According to LAK on r²SCAN geometries, an O vacancy holding one H (charge 0; as H on metal; the missing O was bonded to 1 In, 1 Ga and 1 Zn; nearest metals Ga at 1.3 Å, Zn at 2.2 Å, In at 2.3 Å, In at 3.1 Å and Ga at 3.5 Å) in amorphous InGaZnO4 quenched at 270 K/ps (remark: not checked against measurements; a learned potential made the glass; it may ionize in a larger cell; this form is never the stable one in HSE06) has an rms width of the whole ESR spectrum from In, Ga and H hyperfine coupling of 74.3 mT, a standard deviation σ of the entire In, Ga and H hyperfine pattern in ESR after removing the nucleus with the largest contribution of 28.1 mT and an effective fraction of the ~170-atom cell over which the spin is delocalised (participation ratio) of 0.042.
According to HSE06 on r²SCAN geometries, an O vacancy holding one H (charge 0; as H on metal; the missing O was bonded to 1 Ga and 3 Zn; nearest metals Zn at 1.8 Å, Zn at 2.0 Å, Ga at 2.2 Å, Zn at 2.5 Å and Zn at 3.2 Å) in a-InGaZnO (In:Ga:Zn = 1:3:6) (remark: not checked against measurements; a learned potential made the glass; this form is never the stable one in HSE06) has an rms width of the whole ESR spectrum from In, Ga and H hyperfine coupling of 91.4 mT, a standard deviation σ of the entire In, Ga and H hyperfine pattern in ESR after removing the nucleus with the largest contribution of 8.7 mT and an effective fraction of the ~150-atom cell over which the spin is delocalised (participation ratio) of 0.037.